Relaxed structures from a DFT study of these cases:
- a Ga dangling bond (backed by three N) with added F near the interface of Si3N4 on the polar faces of GaN
- a Ga dangling bond (backed by three N) near the interface of Si3N4 on the polar faces of GaN

They can include metastable forms and reference structures, such as a clean host or a free molecule. Learned potentials proposed many of the starting structures, and made any amorphous part.

A periodic cell (FGa75H21N146Si50, charge +1), relaxed in r2SCAN:
293
Lattice="11.4786 0 0 -0.4415 11.4701 0 -0.2932 -0.2245 23.9293" pbc="T T T"
H 7.206 10.317 0.016
N 10.143 1.23 0.433
N 0.004 6.63 0.519
N 9.169 4.403 0.679
N 1.675 0.435 0.836
N 6.977 1.968 0.8
N 3.836 2.7 0.82
N 0.732 3.556 0.813
N 6.115 4.982 0.761
N 2.16 8.876 0.803
N 10.526 9.639 0.767
N 4.293 11.086 0.78
N 8.281 7.355 0.912
N 5.248 8.077 0.894
N 3.028 5.773 1.004
N 7.399 10.408 1.003
Ga 8.725 2.497 1.237
Ga 0.381 1.671 1.343
Ga 1.733 7.066 1.311
Ga 10.107 7.847 1.322
Ga 9.216 10.974 1.296
Ga 6.513 0.277 1.445
Ga 3.364 0.893 1.445
Ga 5.679 3.174 1.402
Ga 2.549 4.027 1.409
Ga 10.935 4.875 1.399
Ga 7.835 5.561 1.45
Ga 4.76 6.265 1.413
Ga 0.825 10.188 1.374
Ga 6.986 8.621 1.546
Ga 3.905 9.338 1.496
N 0.333 1.728 3.323
N 8.78 2.505 3.262
N 2.532 3.922 3.344
N 10.953 4.832 3.324
N 1.617 7.129 3.295
N 10.07 7.862 3.289
N 9.206 10.941 3.281
N 6.518 0.201 3.401
N 3.467 0.937 3.401
N 5.64 3.269 3.372
N 7.856 5.556 3.377
N 4.775 6.313 3.41
N 3.897 9.352 3.423
N 0.801 10.127 3.353
N 6.985 8.621 3.452
Ga 2.913 5.765 3.695
Ga 1.67 0.452 3.973
Ga 10.074 1.235 3.978
Ga 7 2.001 3.954
Ga 3.892 2.723 4.012
Ga 0.772 3.489 3.974
Ga 9.197 4.265 3.96
Ga 6.084 5.036 4.017
Ga -0.106 6.614 3.99
Ga 8.329 7.347 4.006
Ga 2.102 8.863 4.011
Ga 10.515 9.654 3.96
Ga 7.449 10.439 3.99
Ga 5.227 8.085 4.07
Ga 4.335 11.151 4.055
N 2.444 5.629 5.728
N 10.096 1.24 5.945
N 7 2 5.93
N 0.783 3.496 5.936
N 9.233 4.252 5.915
N -0.208 6.595 5.939
F 3.662 6.551 5.92
N 10.526 9.664 5.929
N 7.489 10.482 5.944
N 1.691 0.466 5.954
N 3.916 2.746 5.972
N 6.188 5.024 5.968
N 8.317 7.363 5.956
N 5.35 8.206 6.013
N 2.118 8.86 5.969
N 4.342 11.153 6.001
Ga 6.558 0.224 6.6
Ga 3.453 0.955 6.621
Ga 0.369 1.721 6.623
Ga 8.76 2.487 6.587
Ga 5.682 3.249 6.611
Ga 2.541 3.904 6.632
Ga 10.971 4.781 6.587
Ga 7.98 5.542 6.564
Ga 1.493 7.147 6.605
Ga 10.049 7.917 6.609
Ga 7.091 8.735 6.596
Ga 3.898 9.365 6.626
Ga 0.808 10.166 6.616
Ga 9.239 10.946 6.613
Ga 5.328 6.465 6.799
N 8.768 2.504 8.539
N 11.006 4.795 8.537
N 7.901 5.575 8.503
N 1.719 7.089 8.513
N 7.023 8.65 8.538
N 6.556 0.2 8.562
N 3.455 0.975 8.575
N 0.401 1.738 8.594
N 5.68 3.246 8.555
N 2.598 4.022 8.558
N 4.857 6.311 8.607
N 10.117 7.918 8.556
N 3.9 9.359 8.56
N 0.826 10.154 8.587
N 9.231 10.924 8.572
Ga 9.223 4.301 9.141
Ga 8.35 7.365 9.145
Ga 10.099 1.239 9.207
Ga 7.006 1.979 9.2
Ga 3.916 2.749 9.236
Ga 6.175 4.994 9.22
Ga 3.031 5.812 9.177
Ga -0.057 6.602 9.154
Ga 5.26 8.138 9.2
Ga 2.141 8.867 9.229
Ga 7.465 10.423 9.211
Ga 4.326 11.151 9.186
Ga 1.716 0.448 9.288
Ga 0.841 3.521 9.254
Ga 10.557 9.694 9.298
N 10.076 1.251 11.141
N 9.212 4.346 11.058
N 6.162 4.983 11.144
N 3.024 5.811 11.122
N -0.048 6.639 11.063
N 8.355 7.382 11.051
N 5.261 8.065 11.11
N 4.286 11.101 11.117
N 7.005 1.966 11.162
N 3.91 2.762 11.18
N 0.842 3.535 11.239
N 2.157 8.835 11.179
N 7.444 10.407 11.17
N 1.726 0.431 11.262
N 10.564 9.75 11.323
Ga 6.485 0.163 11.728
Ga 8.786 2.57 11.709
Ga 10.973 4.871 11.668
Ga 7.891 5.63 11.742
Ga 4.809 6.259 11.716
Ga 10.106 7.906 11.746
Ga 7.019 8.601 11.728
Ga 5.68 3.212 11.804
Ga 1.69 7.054 11.82
Ga 3.937 9.297 11.778
Ga 3.493 0.967 11.876
Ga 0.365 1.716 11.859
Ga 2.619 4.061 11.926
Ga 9.141 11.011 11.89
Ga 0.939 10.107 12.02
H 3.737 1.112 13.449
H 0.225 1.521 13.393
N 6.111 -0.002 13.555
N 8.953 2.951 13.557
N 10.803 5.198 13.593
N 8.093 5.777 13.649
N 5.018 6.105 13.606
N 10.009 7.821 13.637
N 6.996 8.283 13.606
N 1.414 7.121 13.738
N 2.961 4.277 13.797
N 4.067 8.685 13.753
N 9.038 -0.011 13.936
N 5.59 3.131 13.876
H -0.006 4.532 14.015
N 1.573 9.809 13.958
H 6.561 3.382 14.101
Si 9.16 4.571 14.096
H 4.268 9.619 14.147
Si 8.414 7.422 14.163
Si 5.505 7.611 14.204
Si -0.206 6.834 14.272
Si 4.564 4.649 14.363
H 0.455 2.651 14.456
Si 2.391 8.331 14.487
H 9.335 10.963 14.491
Si 5.616 1.326 14.594
Si 6.97 11.166 14.624
Si 8.846 1.711 14.718
N 0.558 3.396 15.15
N 7.27 1.366 15.288
Si 2.182 3.9 15.266
Si 0.898 10.591 15.253
N 1.525 0.798 15.502
N 10.674 10.635 15.677
N 3.375 2.731 15.843
N 9.212 4.32 15.759
N 4.663 0.451 15.906
N 10.108 1.829 15.911
N 5.7 7.64 15.912
N 8.478 7.857 15.864
N 6.595 10.165 15.929
N -0.379 6.782 16.018
N 4.716 4.826 16.091
Si 10.624 3.451 16.179
N 2.809 8.033 16.172
Si -0.096 0.794 16.284
Si 3.025 1.169 16.276
H 9.053 5.107 16.375
N 1.959 5.249 16.395
Si 7.045 8.58 16.447
Si 9.813 7.576 16.904
Si 4.38 7.918 16.906
N 1.293 10.018 16.893
Si 5.276 10.854 16.923
Si 4.542 3.333 16.983
H 6.433 2.057 17.072
Si 3.451 5.385 17.204
Si 0.507 5.742 17.156
Si -0.359 10.186 17.299
N 4.252 9.568 17.532
N 11.084 4.199 17.619
Si 2.514 9.159 17.604
N 5.699 2.352 17.723
H 6.814 6.031 17.831
N 2.595 1.342 17.923
N 10.31 8.905 17.945
N -0.139 0.304 18.005
N 9.4 6.422 18.088
N 4.066 6.689 18.104
N 6.858 0.11 18.175
N 3.497 3.992 18.197
N 7.088 8.757 18.157
H 2.05 0.599 18.335
H 8.744 2.128 18.643
N 0.607 6.736 18.591
Si 7.927 5.978 18.792
Si 2.669 2.72 18.931
Si 7.374 10.349 18.884
N 9.643 2.193 19.116
Si 10.063 3.874 19.054
Si 5.917 1.262 19.153
N 8.355 4.414 19.338
N 2.108 8.84 19.337
Si 10.361 0.673 19.414
Si 10.567 6.5 19.373
N 8.98 10.659 19.504
Si 10.111 9.285 19.647
Si 6.5 8.114 19.718
Si 4.277 6.266 19.826
Si 1.607 7.257 19.941
N 4.977 -0.08 19.95
N 1.294 3.015 19.959
N 3.806 2.289 20.121
N 10.929 4.967 20.079
N 5.426 4.891 20.168
N 7.494 6.847 20.244
N 2.567 5.849 20.275
N 9.896 7.759 20.318
N 4.893 7.912 20.275
N 6.638 9.742 20.319
N 6.396 2.462 20.372
Si 7.11 4.028 20.432
N 2.14 0.306 20.502
Si 1.128 4.643 20.607
N -0.029 9.875 20.607
Si 1.715 10.052 20.584
Si 3.774 0.727 20.788
Si 4.891 3.357 20.751
Si 4.778 9.722 20.803
Si 1.127 1.584 21.045
N 10.985 0.926 21.132
H -0.389 10.689 21.121
Si 8.686 7.361 21.465
H 0.165 8.225 21.52
N 0.701 7.357 21.56
N 3.133 9.861 21.68
Si 7.257 10.08 21.917
N 8.355 0.274 22.137
N 7.349 4.294 22.174
N 0.773 4.821 22.321
N 8.2 8.732 22.325
N 4.504 3.632 22.41
N 9.534 6.012 22.351
N 5.526 10.132 22.409
H 7.549 0.82 22.464
N 4.076 0.925 22.466
Si 9.792 1.251 22.483
N 1.667 2.289 22.531
N 10.103 3.026 22.506
H 5.477 6.118 22.565
Si -0.179 6.226 22.626
Si 8.954 4.388 22.827
Si 5.775 4.719 22.933
Si 3.424 2.389 23.028
Si 0.362 3.339 23.02
Si 4.045 10.813 22.955
H 1.94 8.68 23.711
H 10.165 9.401 23.675
H 7.928 7.286 23.829
H 4.991 7.909 23.803

A periodic cell (FGa75H21N146Si50, charge +1), relaxed in r2SCAN:
293
Lattice="11.4786 0 0 -0.4415 11.4701 0 -0.2932 -0.2245 23.9293" pbc="T T T"
H 7.198 10.314 0.018
N 10.14 1.234 0.432
N 0.003 6.635 0.515
N 9.17 4.407 0.677
N 1.675 0.442 0.83
N 6.975 1.977 0.805
N 3.835 2.709 0.823
N 0.733 3.561 0.815
N 6.116 4.988 0.761
N 2.161 8.886 0.789
N 10.525 9.643 0.767
N 4.293 11.096 0.779
N 8.282 7.362 0.913
N 5.248 8.083 0.891
N 3.027 5.78 1.002
N 7.395 10.411 1.004
Ga 8.725 2.503 1.238
Ga 0.378 1.674 1.34
Ga 1.734 7.076 1.293
Ga 10.11 7.85 1.325
Ga 9.212 10.976 1.295
Ga 6.512 0.284 1.444
Ga 3.362 0.902 1.445
Ga 5.676 3.183 1.409
Ga 2.547 4.036 1.419
Ga 10.936 4.881 1.398
Ga 7.837 5.567 1.447
Ga 4.76 6.269 1.41
Ga 0.825 10.195 1.367
Ga 3.904 9.347 1.485
Ga 6.984 8.623 1.551
N 0.326 1.726 3.316
N 8.78 2.509 3.263
N 10.957 4.84 3.322
N 1.613 7.154 3.273
N 10.075 7.862 3.293
N 0.799 10.137 3.347
N 9.2 10.936 3.28
N 6.518 0.207 3.4
N 3.463 0.95 3.401
N 5.638 3.281 3.381
N 2.527 3.946 3.358
N 7.865 5.561 3.371
N 4.775 6.315 3.406
N 3.896 9.365 3.411
N 6.979 8.617 3.46
Ga 2.903 5.801 3.69
Ga 1.667 0.459 3.973
Ga 10.067 1.231 3.977
Ga 6.998 2.008 3.955
Ga 3.885 2.739 4.019
Ga 0.763 3.485 3.973
Ga 9.202 4.269 3.962
Ga 6.1 5.047 4.03
Ga -0.091 6.618 3.988
Ga 8.335 7.346 4.005
Ga 2.103 8.879 4
Ga 10.517 9.657 3.958
Ga 7.442 10.438 3.988
Ga 5.21 8.083 4.052
Ga 4.333 11.163 4.051
N 2.431 5.665 5.726
N 10.062 1.205 5.943
N 6.994 2.004 5.931
N 0.716 3.423 5.928
N 9.259 4.251 5.914
F 3.96 5.519 5.902
N -0.101 6.582 5.944
N 10.536 9.656 5.927
N 7.463 10.453 5.944
N 1.686 0.46 5.953
N 3.888 2.761 5.979
N 6.281 5.031 5.98
N 8.352 7.365 5.957
N 5.276 8.155 5.996
N 2.142 8.89 5.958
N 4.343 11.164 5.998
Ga 6.557 0.229 6.599
Ga 3.447 0.965 6.618
Ga 0.331 1.677 6.627
Ga 8.758 2.488 6.583
Ga 5.677 3.269 6.603
Ga 2.433 3.865 6.614
Ga 10.99 4.772 6.588
Ga 8.024 5.545 6.576
Ga 1.617 7.178 6.624
Ga 10.099 7.902 6.604
Ga 7.065 8.701 6.581
Ga 3.9 9.387 6.631
Ga 0.811 10.168 6.619
Ga 9.219 10.915 6.611
Ga 5.323 6.461 6.799
N 8.768 2.506 8.537
N 5.676 3.255 8.55
N 2.579 4.028 8.538
N 11.012 4.798 8.537
N 7.914 5.579 8.512
N 1.735 7.106 8.535
N 7.015 8.643 8.525
N 6.556 0.205 8.56
N 3.451 0.98 8.573
N 0.392 1.73 8.598
N 4.854 6.319 8.608
N 10.128 7.915 8.551
N 3.904 9.37 8.562
N 0.829 10.155 8.589
N 9.226 10.915 8.57
Ga 9.23 4.301 9.145
Ga 8.356 7.37 9.14
Ga 10.09 1.233 9.207
Ga 7.003 1.987 9.195
Ga 3.909 2.759 9.221
Ga 6.18 5 9.213
Ga 3.033 5.809 9.178
Ga -0.045 6.604 9.151
Ga 5.256 8.14 9.205
Ga 2.147 8.88 9.245
Ga 7.458 10.418 9.204
Ga 4.326 11.162 9.187
Ga 1.714 0.45 9.29
Ga 0.835 3.515 9.258
Ga 10.559 9.692 9.296
N 8.358 7.389 11.047
N 10.072 1.251 11.141
N 9.215 4.348 11.06
N 6.163 4.989 11.139
N 3.025 5.81 11.122
N -0.044 6.641 11.062
N 5.26 8.07 11.113
N 4.286 11.108 11.117
N 7.003 1.971 11.158
N 3.907 2.769 11.169
N 0.841 3.534 11.241
N 2.161 8.842 11.19
N 7.441 10.407 11.164
N 1.725 0.434 11.265
N 10.566 9.752 11.322
Ga 6.485 0.168 11.725
Ga 8.784 2.572 11.709
Ga 10.975 4.875 11.669
Ga 7.894 5.635 11.737
Ga 4.81 6.262 11.715
Ga 10.108 7.908 11.744
Ga 7.019 8.604 11.728
Ga 5.677 3.218 11.796
Ga 1.693 7.056 11.821
Ga 3.941 9.305 11.785
Ga 3.493 0.976 11.871
Ga 0.361 1.716 11.86
Ga 2.618 4.062 11.926
Ga 9.138 11.011 11.888
Ga 0.939 10.111 12.025
H 3.744 1.123 13.444
H 0.218 1.52 13.394
N 6.11 0 13.552
N 8.952 2.955 13.557
N 10.804 5.202 13.593
N 8.094 5.782 13.646
N 5.018 6.108 13.605
N 10.01 7.825 13.636
N 6.996 8.287 13.606
N 1.415 7.125 13.739
N 2.96 4.28 13.796
N 4.068 8.69 13.756
N 9.036 -0.009 13.935
N 5.588 3.135 13.871
H -0.006 4.536 14.016
N 1.573 9.813 13.96
H 6.56 3.386 14.094
Si 9.16 4.575 14.094
Si 8.415 7.425 14.162
Si 5.505 7.614 14.204
H 4.27 9.622 14.154
Si -0.206 6.838 14.272
Si 4.564 4.652 14.361
H 0.454 2.654 14.456
Si 2.391 8.335 14.489
H 9.334 10.966 14.49
Si 5.613 1.329 14.589
Si 6.969 11.17 14.623
Si 8.845 1.715 14.717
N 0.558 3.398 15.15
N 7.268 1.37 15.285
Si 2.181 3.904 15.265
Si 0.898 10.595 15.254
N 1.524 0.802 15.502
N 10.673 10.639 15.678
N 3.374 2.735 15.842
N 9.211 4.324 15.757
N 4.662 0.454 15.903
N 10.106 1.833 15.91
N 5.7 7.644 15.912
N 8.478 7.861 15.862
N 6.594 10.169 15.928
N -0.379 6.787 16.017
N 4.715 4.83 16.089
Si 10.623 3.455 16.178
N 2.809 8.037 16.173
Si -0.097 0.799 16.284
Si 3.024 1.173 16.275
H 9.053 5.112 16.373
N 1.958 5.253 16.394
Si 7.045 8.585 16.447
Si 9.813 7.581 16.903
Si 4.38 7.923 16.906
N 1.293 10.023 16.894
Si 5.275 10.859 16.922
Si 4.542 3.336 16.982
H 6.431 2.06 17.071
Si 3.451 5.389 17.202
Si 0.507 5.746 17.155
Si -0.36 10.191 17.3
N 4.252 9.572 17.532
N 11.082 4.203 17.617
Si 2.514 9.164 17.605
N 5.699 2.356 17.721
H 6.813 6.036 17.831
N 2.595 1.346 17.923
N 10.309 8.909 17.944
N -0.14 0.309 18.005
N 9.399 6.426 18.087
N 4.066 6.692 18.103
N 6.857 0.114 18.174
N 3.497 3.996 18.196
N 7.088 8.761 18.156
H 2.05 0.604 18.334
H 8.742 2.133 18.646
N 0.607 6.741 18.59
Si 7.926 5.983 18.791
Si 2.669 2.725 18.93
Si 7.373 10.354 18.884
N 9.642 2.198 19.116
Si 10.062 3.879 19.053
Si 5.916 1.266 19.152
N 8.354 4.419 19.337
N 2.108 8.844 19.337
Si 10.361 0.678 19.414
Si 10.567 6.505 19.373
N 8.98 10.664 19.504
Si 10.111 9.29 19.647
Si 6.499 8.118 19.718
Si 4.276 6.271 19.825
Si 1.606 7.262 19.94
N 4.976 -0.075 19.951
N 1.294 3.02 19.959
N 3.806 2.295 20.12
N 10.929 4.971 20.078
N 5.426 4.896 20.168
N 7.493 6.852 20.243
N 2.566 5.853 20.274
N 9.895 7.764 20.318
N 4.892 7.917 20.275
N 6.637 9.746 20.319
N 6.396 2.466 20.371
Si 7.109 4.032 20.432
N 2.14 0.311 20.503
Si 1.127 4.647 20.606
N -0.03 9.88 20.606
Si 1.715 10.057 20.584
Si 3.773 0.733 20.788
Si 4.89 3.362 20.751
Si 4.778 9.727 20.803
Si 1.127 1.589 21.046
N 10.985 0.93 21.132
H -0.389 10.694 21.12
Si 8.685 7.365 21.464
H 0.165 8.23 21.519
N 0.7 7.361 21.558
N 3.133 9.867 21.68
Si 7.256 10.085 21.917
N 8.354 0.279 22.136
N 7.349 4.298 22.174
N 0.772 4.826 22.32
N 9.531 6.015 22.349
N 8.199 8.736 22.324
N 4.504 3.638 22.41
N 5.526 10.138 22.409
H 7.547 0.826 22.458
N 4.076 0.933 22.466
Si 9.791 1.255 22.483
N 1.667 2.295 22.531
N 10.104 3.03 22.506
H 5.479 6.123 22.564
Si -0.182 6.23 22.622
Si 8.954 4.392 22.826
Si 5.775 4.723 22.933
Si 3.423 2.397 23.03
Si 0.362 3.344 23.021
Si 4.046 10.822 22.954
H 1.941 8.696 23.698
H 10.161 9.402 23.675
H 7.931 7.3 23.832
H 4.996 7.914 23.8

A periodic cell (FGa75H21N146Si50, net moment 1 μB), relaxed in r2SCAN:
293
Lattice="11.4786 0 0 -0.4415 11.4701 0 -0.2932 -0.2245 23.9293" pbc="T T T"
H 7.248 10.306 0.014
N 10.159 1.232 0.442
N 0.01 6.629 0.516
N 9.185 4.401 0.676
N 6.147 4.966 0.735
N 1.686 0.438 0.825
N 6.995 1.966 0.776
N 3.839 2.72 0.824
N 0.761 3.566 0.832
N 5.266 8.089 0.843
N 2.166 8.871 0.786
N 10.536 9.638 0.778
N 4.308 11.115 0.754
N 8.291 7.355 0.915
N 3.046 5.781 0.982
N 7.416 10.406 1.004
Ga 8.735 2.495 1.257
Ga 9.229 10.972 1.325
Ga 6.533 0.278 1.449
Ga 0.394 1.667 1.367
Ga 5.7 3.163 1.411
Ga 10.942 4.87 1.424
Ga 4.849 6.277 1.39
Ga 1.695 7.096 1.358
Ga 10.112 7.851 1.351
Ga 0.837 10.193 1.39
Ga 3.372 0.895 1.456
Ga 2.554 3.999 1.498
Ga 7.859 5.559 1.461
Ga 3.92 9.363 1.456
Ga 6.994 8.622 1.561
N 0.353 1.74 3.336
N 8.795 2.502 3.268
N 10.956 4.816 3.337
N 4.854 6.263 3.294
N 1.617 7.062 3.263
N 10.084 7.852 3.306
N 3.927 9.448 3.334
N 9.217 10.938 3.298
N 6.546 0.208 3.396
N 3.463 0.968 3.399
N 5.656 3.242 3.363
N 2.566 4.005 3.406
N 7.886 5.544 3.375
N 0.809 10.126 3.354
N 6.997 8.613 3.457
Ga 1.679 0.447 4.002
Ga 10.088 1.234 3.998
Ga 7.018 1.991 3.972
Ga 3.903 2.735 4.045
Ga 0.793 3.505 4.015
Ga 9.207 4.26 3.991
Ga 6.113 5.012 4.005
Ga 3.02 5.822 4.022
Ga -0.082 6.595 4.003
Ga 8.337 7.339 4.026
Ga 2.139 8.863 4.032
Ga 10.53 9.648 3.985
Ga 7.451 10.424 4.014
Ga 4.347 11.179 4.041
Ga 5.202 8.094 4.065
F 3.439 7.575 4.776
N 7.003 1.988 5.938
N 9.213 4.276 5.939
N 6.111 5.032 5.948
N 10.509 9.658 5.943
N 1.673 0.473 5.97
N 10.084 1.228 5.959
N 3.9 2.716 5.987
N 0.793 3.497 5.962
N 2.994 5.688 6.028
N -0.058 6.582 5.95
N 8.364 7.343 5.962
N 5.319 8.114 6.047
N 2.053 8.945 6.036
N 7.457 10.425 5.963
N 4.34 11.151 5.99
Ga 6.551 0.203 6.602
Ga 3.443 0.942 6.628
Ga 0.364 1.732 6.637
Ga 8.757 2.495 6.594
Ga 5.666 3.245 6.596
Ga 10.982 4.794 6.595
Ga 7.879 5.558 6.564
Ga 4.773 6.303 6.601
Ga 1.728 7.087 6.596
Ga 10.119 7.88 6.603
Ga 7.047 8.635 6.611
Ga 3.89 9.353 6.608
Ga 9.206 10.92 6.618
Ga 2.561 3.963 6.653
Ga 0.771 10.184 6.663
N 8.757 2.498 8.546
N 5.663 3.236 8.548
N 10.993 4.791 8.549
N 7.879 5.566 8.503
N 1.719 7.086 8.546
N 6.545 0.193 8.566
N 3.443 0.959 8.587
N 0.383 1.728 8.611
N 2.57 3.992 8.603
N 4.79 6.285 8.556
N 10.116 7.905 8.556
N 7.018 8.632 8.553
N 3.893 9.353 8.559
N 0.802 10.164 8.632
N 9.212 10.914 8.58
Ga 9.204 4.303 9.131
Ga -0.049 6.602 9.145
Ga 8.345 7.351 9.133
Ga 5.241 8.082 9.136
Ga 10.083 1.228 9.208
Ga 6.991 1.978 9.191
Ga 3.9 2.737 9.235
Ga 6.128 5.017 9.161
Ga 3.013 5.792 9.198
Ga 2.131 8.861 9.221
Ga 7.446 10.403 9.202
Ga 4.316 11.134 9.18
Ga 1.705 0.45 9.308
Ga 0.823 3.509 9.265
Ga 10.538 9.682 9.302
N 8.351 7.373 11.048
N 10.064 1.242 11.148
N 9.199 4.339 11.057
N 6.145 4.984 11.113
N 3.006 5.798 11.149
N -0.058 6.634 11.066
N 5.25 8.046 11.079
N 4.277 11.092 11.12
N 6.994 1.959 11.162
N 3.901 2.752 11.19
N 2.146 8.832 11.185
N 7.433 10.395 11.169
N 1.723 0.436 11.296
N 0.823 3.525 11.261
N 10.553 9.744 11.334
Ga 6.478 0.153 11.717
Ga 8.774 2.564 11.703
Ga 10.959 4.869 11.661
Ga 7.872 5.621 11.722
Ga 4.798 6.251 11.703
Ga 10.096 7.897 11.741
Ga 7.001 8.585 11.704
Ga 3.934 9.278 11.748
Ga 5.674 3.219 11.782
Ga 1.679 7.049 11.817
Ga 3.5 0.963 11.876
Ga 0.346 1.712 11.874
Ga 2.604 4.052 11.927
Ga 9.127 11.001 11.881
Ga 0.931 10.102 12.014
H 0.188 1.517 13.41
N 6.102 -0.024 13.547
H 3.824 1.133 13.467
N 8.945 2.948 13.558
N 10.794 5.197 13.595
N 8.082 5.772 13.64
N 5.013 6.098 13.601
N 10.001 7.817 13.638
N 6.987 8.278 13.597
N 1.406 7.121 13.744
N 4.062 8.674 13.747
N 2.952 4.268 13.802
N 9.025 -0.01 13.941
N 5.582 3.133 13.866
H -0.013 4.532 14.008
N 1.573 9.809 13.964
H 6.553 3.377 14.097
Si 9.15 4.569 14.089
H 4.268 9.613 14.123
Si 8.404 7.415 14.151
Si 5.498 7.604 14.193
Si -0.214 6.833 14.268
Si 4.56 4.643 14.352
H 0.443 2.654 14.455
Si 2.388 8.329 14.481
H 9.323 10.962 14.489
Si 5.575 1.313 14.557
Si 6.957 11.167 14.619
Si 8.827 1.709 14.715
N 0.552 3.39 15.159
N 7.244 1.365 15.273
Si 2.176 3.896 15.267
Si 0.896 10.59 15.254
N 1.519 0.798 15.504
N 10.671 10.635 15.681
N 3.368 2.727 15.849
N 9.205 4.323 15.757
N 4.65 0.441 15.904
N 10.091 1.829 15.917
N 5.697 7.638 15.907
N 8.473 7.851 15.86
N 6.59 10.164 15.927
N -0.381 6.783 16.02
N 4.713 4.823 16.085
Si 10.613 3.452 16.178
N 2.807 8.034 16.173
Si -0.105 0.798 16.279
Si 3.019 1.165 16.278
H 9.05 5.116 16.366
N 1.956 5.246 16.398
Si 7.041 8.578 16.439
Si 9.811 7.579 16.899
Si 4.379 7.919 16.9
N 1.294 10.025 16.899
Si 5.272 10.853 16.914
H 6.418 2.044 17.046
Si 4.541 3.331 16.976
Si 3.453 5.385 17.197
Si 0.506 5.744 17.153
Si -0.359 10.191 17.301
N 4.254 9.566 17.535
N 11.078 4.202 17.619
Si 2.516 9.16 17.6
N 5.7 2.349 17.711
H 6.819 6.033 17.831
N 2.587 1.344 17.926
N 10.311 8.907 17.945
N -0.143 0.309 18.006
N 9.405 6.428 18.091
N 4.068 6.688 18.1
N 6.864 0.11 18.167
N 3.501 3.995 18.196
N 7.093 8.757 18.152
H 2.035 0.607 18.336
H 8.763 2.13 18.628
N 0.613 6.735 18.593
Si 7.933 5.982 18.79
Si 2.668 2.726 18.927
Si 7.379 10.351 18.876
Si 5.924 1.263 19.138
N 9.647 2.196 19.127
Si 10.072 3.876 19.056
N 8.364 4.416 19.332
N 2.112 8.842 19.336
Si 10.366 0.675 19.42
Si 10.573 6.505 19.374
N 8.984 10.662 19.508
Si 10.117 9.288 19.646
Si 6.507 8.118 19.715
Si 4.285 6.271 19.819
N 4.98 -0.07 19.939
Si 1.613 7.261 19.94
N 1.296 3.023 19.962
N 3.804 2.3 20.118
N 10.938 4.97 20.086
N 5.437 4.896 20.162
N 7.501 6.851 20.243
N 2.575 5.854 20.279
N 9.905 7.762 20.321
N 4.9 7.916 20.272
N 6.644 9.748 20.313
N 6.396 2.464 20.36
Si 7.121 4.022 20.423
N 2.144 0.314 20.503
Si 1.137 4.649 20.611
N -0.022 9.879 20.604
Si 1.723 10.059 20.581
Si 4.894 3.364 20.742
Si 3.778 0.738 20.779
Si 4.786 9.733 20.795
Si 1.132 1.591 21.049
N 10.993 0.928 21.137
H -0.382 10.692 21.121
Si 8.692 7.365 21.464
H 0.174 8.231 21.521
N 0.709 7.362 21.563
N 3.144 9.876 21.671
Si 7.265 10.089 21.911
N 8.369 0.279 22.148
N 7.374 4.28 22.161
N 0.798 4.833 22.335
N 9.542 6.012 22.348
N 8.204 8.737 22.317
N 4.509 3.646 22.403
N 5.535 10.145 22.396
H 7.573 0.811 22.523
N 4.088 0.944 22.453
Si 9.81 1.25 22.501
N 1.678 2.299 22.532
N 10.134 3.03 22.517
H 5.514 6.109 22.552
Si -0.176 6.234 22.632
Si 8.974 4.386 22.831
Si 5.808 4.707 22.918
Si 4.061 10.836 22.944
Si 3.431 2.4 23.031
Si 0.382 3.345 23.038
H 1.912 8.661 23.693
H 10.17 9.4 23.687
H 7.942 7.287 23.834
H 5.04 7.938 23.755
